First-principles data

We ran a learned potential, on slabs that it relaxed and DFT didn't on NaAgBi (P-6m2) and found that its mean surface energy γ of the equilibrium morphology (slabs relaxed by ML force field, not by DFT) is 0.50 J/m², its relative area of the predominant {hkl} family on the equilibrium crystal shape (ECS), from MLIP-optimized slabs without DFT reoptimization is 55 %, its equilibrium morphology flatness from MLFF-optimised slabs without DFT re-optimisation is 1.59, its elongation of the equilibrium crystal shape from slabs relaxed with a machine-learned potential rather than DFT is 1 and its ECS sphericity from MLFF-relaxed slabs without DFT relaxation is 0.92.
We ran a learned potential, on slabs that it relaxed and DFT didn't on Pb3CuGe5O14 (C2/c) and found that its mean surface energy γ of the equilibrium morphology (slabs relaxed by ML force field, not by DFT) is 0.94 J/m², its relative area of the predominant {hkl} family on the equilibrium crystal shape (ECS), from MLIP-optimized slabs without DFT reoptimization is 35 %, its equilibrium morphology flatness from MLFF-optimised slabs without DFT re-optimisation is 1.02, its elongation of the equilibrium crystal shape from slabs relaxed with a machine-learned potential rather than DFT is 1.15 and its ECS sphericity from MLFF-relaxed slabs without DFT relaxation is 0.92.